First-principles data

α-cristobalite SiO2(101) with 4.9 single silanols per nm², reaction O-Ta(NMe2)4* + NH2 → O-Ta(NMe2)3(NMeCH2)* + NH3 (hydrogen abstraction by a radical; following O-H* + Ta(NMe2)5 → O-Ta(NMe2)4* + HNMe2; the grafted Ta is bonded to one O of the surface), 1.63 nm² cell by r²SCAN+rVV10 (remark: no other adsorption site was searched) => change in zero-point energy upon adsorption, before any reaction 0.03 eV